First-principles data

PBEsol on HSE06 geometries gives the vacancy-boron pair (V_Ga–B_Ga) in zinc-blende GaAs (charge 0, spin 3/2, about Cs symmetry, nucleus: As with 3 Ga at 2.46 Å, 3.89 Å from the atom with the most spin, mean of 2 alike) (remark: the ground state is unsure; not a gapped ground state in this method; the isotropic part lacks core polarization; in a test radical the isotropic part was over 25% off the all-electron value) an isotropic ⁷⁵As hyperfine coupling a of 113 MHz and an axial ⁷⁵As hyperfine coupling b (A∥ = a + 2b) of 25.2 MHz.